Simulation summary

Task: estimate the r²SCAN+U shifted to the HSE06 gap result for Ra$_2$Mn(OH)$_6$ [P2$_1$/c].
Answer: onset of direct absorption at 1 per μm 4.85 eV, computed onset above band gap 1.24 eV, onset of direct absorption at 10 per μm 6.05 eV, direct absorption at 589 nm 0.00 per μm and efficiency of an ideal solar cell 0.5 μm thick by direct absorption 0.0 %

Q: What does r²SCAN+U shifted to the HSE06 gap give for monoclinic CeK₂RbCl₆ [P2₁/c]?
A: The onset of direct absorption at 1 per μm is 6.38 eV, the computed onset above band gap is 1.52 eV, the onset of direct absorption at 10 per μm is 7.98 eV, the direct absorption at 589 nm is 0.00 per μm and the efficiency of an ideal solar cell 0.5 μm thick by direct absorption is 0.0 %.

Q: What does r²SCAN shifted to the HSE06 gap give for wolframite-type GaTaO4 [P2/c]?
A: The onset of direct absorption at 1 per μm is 5.42 eV, the computed onset above band gap is 0.25 eV, the onset of direct absorption at 10 per μm is 5.78 eV, the direct absorption at 589 nm is 0.00 per μm and the efficiency of an ideal solar cell 0.5 μm thick by direct absorption is 0.0 %.

Q: What does r²SCAN+rVV10 shifted to the HSE06 gap give for KNdS$_2$ [R$\bar{3}$m] (remark: 4f levels left out)?
A: The onset of direct absorption at 1 per μm is 3.65 eV, the computed onset above band gap is 0.53 eV, the onset of direct absorption at 10 per μm is 3.76 eV, the direct absorption at 589 nm is 0.00 per μm and the efficiency of an ideal solar cell 0.5 μm thick by direct absorption is 0.6 %.

Task: estimate the r²SCAN shifted to the HSE06 gap result for Sm$_3$OSF$_5$ [Pm] (remark: 4f levels left out).
Answer: onset of direct absorption at 1 per μm 5.01 eV, computed onset above band gap 0.31 eV, onset of direct absorption at 10 per μm 5.18 eV, direct absorption at 589 nm 0.00 per μm and efficiency of an ideal solar cell 0.5 μm thick by direct absorption 0.0 %

Q: What does r²SCAN shifted to the HSE06 gap + spin-orbit coupling give for TlBiCdCl$_6$ [P$\bar{3}$1c]?
A: The onset of direct absorption at 1 per μm is 3.22 eV, the computed onset above band gap is 0.01 eV, the onset of direct absorption at 10 per μm is 3.60 eV, the direct absorption at 589 nm is 0.00 per μm and the efficiency of an ideal solar cell 0.5 μm thick by direct absorption is 2.6 %.

Task: estimate the r²SCAN+rVV10 shifted to the HSE06 gap result for PbBi$_2$O$_4$ [C2/m].
Answer: onset of direct absorption at 1 per μm 2.95 eV, computed onset above band gap 0.07 eV, onset of direct absorption at 10 per μm 3.68 eV, direct absorption at 589 nm 0.00 per μm and efficiency of an ideal solar cell 0.5 μm thick by direct absorption 5.0 %

Task: estimate the r²SCAN shifted to the HSE06 gap result for CeTi2O6 [C2/c].
Answer: onset of direct absorption at 1 per μm 3.24 eV, computed onset above band gap 0.04 eV, onset of direct absorption at 10 per μm 3.38 eV, direct absorption at 589 nm 0.00 per μm and efficiency of an ideal solar cell 0.5 μm thick by direct absorption 2.6 %

Q: What does r²SCAN shifted to the HSE06 gap give for RbTlZnF6 [P312]?
A: The onset of direct absorption at 1 per μm is 5.68 eV, the computed onset above band gap is 0.52 eV, the onset of direct absorption at 10 per μm is 6.73 eV, the direct absorption at 589 nm is 0.00 per μm and the efficiency of an ideal solar cell 0.5 μm thick by direct absorption is 0.0 %.

Task: estimate the r²SCAN shifted to the HSE06 gap result for CsRbHfO3 [C2/c].
Answer: onset of direct absorption at 1 per μm 5.38 eV, computed onset above band gap 0.53 eV, onset of direct absorption at 10 per μm 6.38 eV, direct absorption at 589 nm 0.00 per μm and efficiency of an ideal solar cell 0.5 μm thick by direct absorption 0.0 %

Task: estimate the r²SCAN shifted to the HSE06 gap result for Ac$_2$O$_2$Se [P$\bar{3}$m1].
Answer: onset of direct absorption at 1 per μm 3.86 eV, computed onset above band gap 0.54 eV, onset of direct absorption at 10 per μm 4.45 eV, direct absorption at 589 nm 0.00 per μm and efficiency of an ideal solar cell 0.5 μm thick by direct absorption 0.7 %

Task: estimate the r²SCAN+U+rVV10 shifted to the HSE06 gap result for SnV$_2$Cl$_6$ [C2/m].
Answer: onset of direct absorption at 1 per μm 3.11 eV, computed onset above band gap 0.17 eV, onset of direct absorption at 10 per μm 4.36 eV, direct absorption at 589 nm 0.00 per μm and efficiency of an ideal solar cell 0.5 μm thick by direct absorption 3.0 %

Task: estimate the r²SCAN+rVV10 shifted to the HSE06 gap result for LiI [P63mc].
Answer: onset of direct absorption at 1 per μm 5.50 eV, computed onset above band gap 0.02 eV, onset of direct absorption at 10 per μm 6.21 eV, direct absorption at 589 nm 0.00 per μm and efficiency of an ideal solar cell 0.5 μm thick by direct absorption 0.0 %

Q: What does r²SCAN shifted to the HSE06 gap give for Na$_3$Eu(PO$_4$)$_2$ [C2/m]?
A: The onset of direct absorption at 1 per μm is 2.96 eV, the computed onset above band gap is 0.10 eV, the onset of direct absorption at 10 per μm is 3.48 eV, the direct absorption at 589 nm is 0.00 per μm and the efficiency of an ideal solar cell 0.5 μm thick by direct absorption is 4.8 %.

Task: estimate the r²SCAN+U shifted to the HSE06 gap result for CaNi$_2$TeO$_6$ [R3].
Answer: onset of direct absorption at 1 per μm 4.40 eV, computed onset above band gap 0.50 eV, onset of direct absorption at 10 per μm 4.60 eV, direct absorption at 589 nm 0.00 per μm and efficiency of an ideal solar cell 0.5 μm thick by direct absorption 0.0 %

Q: What does r²SCAN+U shifted to the HSE06 gap give for K2UI2Br4 [C2/m]?
A: The onset of direct absorption at 1 per μm is 2.90 eV, the computed onset above band gap is 0.07 eV, the onset of direct absorption at 10 per μm is 4.58 eV, the direct absorption at 589 nm is 0.00 per μm and the efficiency of an ideal solar cell 0.5 μm thick by direct absorption is 3.1 %.

Task: estimate the r²SCAN+rVV10 shifted to the HSE06 gap result for Rb$_3$Sm$_2$ErS$_6$ [C2/m] (remark: 4f levels left out).
Answer: onset of direct absorption at 1 per μm 3.74 eV, computed onset above band gap 0.58 eV, onset of direct absorption at 10 per μm 3.83 eV, direct absorption at 589 nm 0.00 per μm and efficiency of an ideal solar cell 0.5 μm thick by direct absorption 0.4 %

Q: What does r²SCAN shifted to the HSE06 gap give for Mg$_3$SeS$_2$ [Immm]?
A: The onset of direct absorption at 1 per μm is 4.41 eV, the computed onset above band gap is 1.19 eV, the onset of direct absorption at 10 per μm is 5.13 eV, the direct absorption at 589 nm is 0.00 per μm and the efficiency of an ideal solar cell 0.5 μm thick by direct absorption is 0.2 %.

Q: What does r²SCAN shifted to the HSE06 gap give for LiPtInO$_4$ [Imma]?
A: The onset of direct absorption at 1 per μm is 4.15 eV, the computed onset above band gap is 0.83 eV, the onset of direct absorption at 10 per μm is 4.66 eV, the direct absorption at 589 nm is 0.00 per μm and the efficiency of an ideal solar cell 0.5 μm thick by direct absorption is 0.0 %.

Task: estimate the r²SCAN+U shifted to the HSE06 gap result for GaCrF$_6$ [R$\bar{3}$].
Answer: onset of direct absorption at 1 per μm 5.61 eV, computed onset above band gap 0.30 eV, onset of direct absorption at 10 per μm 7.96 eV, direct absorption at 589 nm 0.00 per μm and efficiency of an ideal solar cell 0.5 μm thick by direct absorption 0.0 %

Task: estimate the r²SCAN shifted to the HSE06 gap result for Ca$_3$CrN$_4$ [Pmn2$_1$].
Answer: onset of direct absorption at 1 per μm 2.95 eV, computed onset above band gap 0.13 eV, onset of direct absorption at 10 per μm 3.19 eV, direct absorption at 589 nm 0.00 per μm and efficiency of an ideal solar cell 0.5 μm thick by direct absorption 4.8 %

Task: estimate the r²SCAN shifted to the HSE06 gap result for AgVO3 [R-3].
Answer: onset of direct absorption at 1 per μm 2.78 eV, computed onset above band gap 0.10 eV, onset of direct absorption at 10 per μm 3.06 eV, direct absorption at 589 nm 0.00 per μm and efficiency of an ideal solar cell 0.5 μm thick by direct absorption 7.1 %

Task: estimate the r²SCAN+rVV10 shifted to the HSE06 gap result for C4H6O3 [P21/c].
Answer: onset of direct absorption at 1 per μm 6.52 eV, computed onset above band gap 0.24 eV, onset of direct absorption at 10 per μm 6.75 eV, direct absorption at 589 nm 0.00 per μm and efficiency of an ideal solar cell 0.5 μm thick by direct absorption 0.0 %

Task: estimate the r²SCAN shifted to the HSE06 gap result for Na$_2$Ca$_3$B$_5$O$_8$(SO$_4$)$_2$(OH)$_2$Cl [C2/c].
Answer: onset of direct absorption at 1 per μm 7.97 eV, computed onset above band gap 0.46 eV, onset of direct absorption at 10 per μm 8.78 eV, direct absorption at 589 nm 0.00 per μm and efficiency of an ideal solar cell 0.5 μm thick by direct absorption 0.0 %